Calculated properties

With DFT (r2SCAN), we obtain for HfPtAl [P-62c] a volume of 17.4 Å³ per atom.
Calculations on monoclinic KDy(CO$_{3}$)$_{2}$ [C2/c, no. 15] with DFT (r2SCAN) (remark: without LO-TO splitting) yield a highest zone-center phonon frequency of 1533 cm⁻¹.
With DFT (r2SCAN), we obtain for trigonal MgCdSe$_{2}$ [P3m1, no. 156] a band gap's slope at 300 K (by vibrations at a fixed lattice) of -0.58 meV/K, a band gap's zero point shift (by vibrations at a fixed lattice) of -85 meV and a band gap's shift at 300 K (by vibrations at a fixed lattice) of -220 meV.
Calculations on rhombohedral Cu$_{3}$NbSe$_{3}$S [R3m, no. 160] (600 K) with DFT (r2SCAN) yield a lattice thermal conductivity of 2.3 W/(m K), an isotopically pure lattice thermal conductivity of 2.3 W/(m K), a lattice thermal conductivity in 100 nm grains of 1.6 W/(m K), a lattice thermal diffusivity of 1.2 mm²/s, an isochoric heat capacity of 1.84 MJ/(m³ K) and a heat capacity weighted anharmonic linewidth percent of frequency of 5.3.
Calculations on tetragonal beryllium selenide (BeSe) [P4$_{2}$/mnm, no. 136] with DFT (r2SCAN) yield a vibrational free energy (50 K) of 58 meV/atom, a vibrational free energy (100 K) of 56 meV/atom, a vibrational free energy (200 K) of 45 meV/atom, a vibrational free energy (298 K) of 26 meV/atom, a vibrational free energy (600 K) of -71 meV/atom and a vibrational free energy (1000 K) of -255 meV/atom.
Calculations on rhombohedral BiSiTe$_{3}$ [R$\bar{3}$, no. 148] with r²SCAN+rVV10 yield a formation energy of -0.22 eV per atom.
With HSE06 with spin–orbit coupling, we obtain for monoclinic Hg$_{2}$As$_{3}$Br [C2/c, no. 15] a undoped conductivity over relaxation time (900 K) of 0.0013 ×10¹⁸ per Ω m s.
Calculations on monoclinic Y$_{2}$FeAlO$_{6}$ [P2$_{1}$/c, no. 14] with r²SCAN+U (remark: without LO-TO splitting) yield a highest zone-center phonon frequency of 697 cm⁻¹.
With HSE06 with spin–orbit coupling, we obtain for negative charge carriers (e⁻) in monoclinic calcium pyrovanadate (Ca$_{2}$V$_{2}$O$_{7}$) [C2/m, no. 12] a Seebeck coefficient at 300 K (doping 1e+18 per cm³) of -674 μV/K, a Seebeck coefficient at 300 K (doping 1e+19 per cm³) of -476 μV/K, a Seebeck coefficient at 300 K (doping 1e+20 per cm³) of -279 μV/K and a Seebeck coefficient at 300 K (doping 1e+21 per cm³) of -105 μV/K.
With DFT (r2SCAN), we obtain for Ba2Ag2TeSF2 [P4mm] an elastic constant (C11) of 96.2 GPa, an elastic constant (C12) of 26.4 GPa, an elastic constant (C13) of 41.1 GPa, an elastic constant (C33) of 60.2 GPa, an elastic constant (C44) of 28.6 GPa and an elastic constant (C66) of 17.9 GPa.
With HSE06 with spin–orbit coupling, we obtain for Ca2Pd2Ge [Fdd2] a undoped carriers of each sign (300 K) of 2.1e+20 per cm³, a undoped carriers of each sign (600 K) of 3e+20 per cm³ and a undoped carriers of each sign (900 K) of 4.3e+20 per cm³.
With DFT (r2SCAN), we obtain for orthorhombic ZrSnO$_{4}$ [Cmmm, no. 65] (300 K) a median free path (heat carriers) of 63 nm, a median speed (heat carriers) of 4.0 km/s and a median lifetime (heat carriers) of 14 ps.